Computed values

monoclinic C$_{2}$H$_{10}$Ce$_{2}$F$_{10}$N$_{2}$ (C2/c) by r2SCAN+rVV10 → hole density of states mass 15 m_e, effective density of valence states at 300 K 1.4e+21 per cm³, distance to the next valence band 0.00 eV
orthorhombic UO$_{2}$I (Cmcm) by r2SCAN+rVV10 → hole density of states mass 4.7 m_e, effective density of valence states at 300 K 2.5e+20 per cm³, distance to the next valence band of its spin 0.00 eV
monoclinic TaAgS$_{3}$ (P2$_{1}$/m) by r2SCAN+rVV10 → hole density of states mass 0.90 m_e, effective density of valence states at 300 K 2.1e+19 per cm³, distance to the next valence band 0.35 eV
orthorhombic CaCl$_{2}$·2H$_{2}$O (Pbcn) by r2SCAN+rVV10 → hole density of states mass 10 m_e, effective density of valence states at 300 K 8.3e+20 per cm³, distance to the next valence band 0.00 eV
monoclinic CrAuO$_{4}$ (P2$_{1}$/m) by r2SCAN+U → hole density of states mass 6.3 m_e, effective density of valence states at 300 K 4e+20 per cm³, distance to the next valence band of its spin 0.00 eV
SiAsH (Pm) by r2SCAN+rVV10 → hole density of states mass 1.3 m_e, effective density of valence states at 300 K 3.7e+19 per cm³, distance to the next valence band 0.41 eV
monoclinic SnY$_{2}$Cl$_{8}$ (C2/m) by r2SCAN+rVV10 → hole density of states mass 4.6 m_e, effective density of valence states at 300 K 2.5e+20 per cm³, distance to the next valence band 1.17 eV
monoclinic C$_{12}$H$_{10}$MgO$_{5}$S (C2/c) by r2SCAN+rVV10 → hole density of states mass 4.4 m_e, effective density of valence states at 300 K 2.3e+20 per cm³, distance to the next valence band 0.03 eV
monoclinic HgPbBr$_{4}$ (C2/m) by r2SCAN+rVV10 → hole density of states mass 1.5 m_e, effective density of valence states at 300 K 4.8e+19 per cm³, distance to the next valence band 0.36 eV
Ga2Te5 (Cc) by r2SCAN+rVV10 → hole density of states mass 2.7 m_e, effective density of valence states at 300 K 1.1e+20 per cm³, distance to the next valence band 0.00 eV
Bi2ZnF12 (P-1) by r2SCAN+rVV10 → hole density of states mass 20 m_e, effective density of valence states at 300 K 2.2e+21 per cm³, distance to the next valence band 0.00 eV
Pb2IrBr8 (P-1) by r2SCAN+rVV10 → hole density of states mass 6.2 m_e, effective density of valence states at 300 K 3.9e+20 per cm³, distance to the next valence band of its spin 0.00 eV
monoclinic TmO$_{2}$H$_{2}$Br (P2$_{1}$/m) by r2SCAN+rVV10 → hole density of states mass 2.8 m_e, effective density of valence states at 300 K 1.2e+20 per cm³, distance to the next valence band 0.00 eV
Sb4O5F2 (P21/c) by r2SCAN+rVV10 → hole density of states mass 0.82 m_e, effective density of valence states at 300 K 1.9e+19 per cm³, distance to the next valence band 0.24 eV
(H3O)UO2(HSeO3)(SeO4) (P21/c) by r2SCAN+rVV10 → hole density of states mass 8.0 m_e, effective density of valence states at 300 K 5.7e+20 per cm³, distance to the next valence band 0.00 eV
InAsSe (Pnma) by r2SCAN+rVV10 → hole density of states mass 1.1 m_e, effective density of valence states at 300 K 2.9e+19 per cm³, distance to the next valence band 0.00 eV
monoclinic C$_{6}$H$_{4}$N$_{4}$O$_{3}$Zn (P2$_{1}$/c) by r2SCAN+rVV10 → hole density of states mass 13 m_e, effective density of valence states at 300 K 1.2e+21 per cm³, distance to the next valence band 0.00 eV
triclinic C$_{16}$H$_{10}$CdN$_{6}$S$_{2}$ (P$\bar{1}$) by r2SCAN+rVV10 → hole density of states mass 13 m_e, effective density of valence states at 300 K 1.2e+21 per cm³, distance to the next valence band 0.01 eV
monoclinic Ag$_{3}$Br$_{2}$Cl$_{4}$ (C2/m) by r2SCAN+rVV10 → hole density of states mass 1.8 m_e, effective density of valence states at 300 K 6.1e+19 per cm³, distance to the next valence band of its spin 0.01 eV
monoclinic C$_{7}$H$_{12}$AgNO$_{3}$S (C2) by r2SCAN+rVV10 → hole density of states mass 4.6 m_e, effective density of valence states at 300 K 2.5e+20 per cm³, distance to the next valence band 0.18 eV
monoclinic LaPb$_{6}$O$_{7}$Cl (C2/m) by r2SCAN+rVV10 → hole density of states mass 4.1 m_e, effective density of valence states at 300 K 2e+20 per cm³, distance to the next valence band 0.08 eV
Hg2GeO4 (Fddd) by DFT (r2SCAN) → hole density of states mass 10 m_e, effective density of valence states at 300 K 8e+20 per cm³, distance to the next valence band 0.00 eV
Mn2PtSe6 (C2/m) by r2SCAN+rVV10 → hole density of states mass 2.2 m_e, effective density of valence states at 300 K 8e+19 per cm³, distance to the next valence band of its spin 0.05 eV
orthorhombic GdO$_{4}$I (Pca2$_{1}$) by r2SCAN+rVV10 → hole density of states mass 5.1 m_e, effective density of valence states at 300 K 2.9e+20 per cm³, distance to the next valence band of its spin 0.00 eV
triclinic YPSe$_{3}$S (P$\bar{1}$) by r2SCAN+rVV10 → hole density of states mass 3.5 m_e, effective density of valence states at 300 K 1.6e+20 per cm³, distance to the next valence band 0.10 eV
C2H12ClNNa2O8P2 (P21/m) by r2SCAN+rVV10 → hole density of states mass 12 m_e, effective density of valence states at 300 K 1e+21 per cm³, distance to the next valence band 0.00 eV
triclinic ScKGe$_{2}$Br$_{8}$ (P$\bar{1}$) by r2SCAN+rVV10 → hole density of states mass 5.5 m_e, effective density of valence states at 300 K 3.2e+20 per cm³, distance to the next valence band 0.11 eV
triclinic C$_{4}$H$_{6}$Ag$_{2}$Mo$_{4}$N$_{6}$O$_{13}$ (P$\bar{1}$) by r2SCAN+rVV10 → hole density of states mass 8.2 m_e, effective density of valence states at 300 K 5.9e+20 per cm³, distance to the next valence band 0.11 eV
CuCd3Br8 (C2/m) by r2SCAN+rVV10 → hole density of states mass 3.1 m_e, effective density of valence states at 300 K 1.4e+20 per cm³, distance to the next valence band of its spin 0.04 eV
monoclinic OsAgCl$_{5}$ (C2/c) by r2SCAN+rVV10 → hole density of states mass 9.1 m_e, effective density of valence states at 300 K 6.9e+20 per cm³, distance to the next valence band of its spin 0.00 eV
orthorhombic DySI (Pmmn) by r2SCAN+rVV10 → hole density of states mass 1.9 m_e, effective density of valence states at 300 K 6.7e+19 per cm³, distance to the next valence band 0.00 eV
orthorhombic AcI$_{2}$Br (Cmcm) by r2SCAN+rVV10 → hole density of states mass 1.4 m_e, effective density of valence states at 300 K 4.3e+19 per cm³, distance to the next valence band 0.09 eV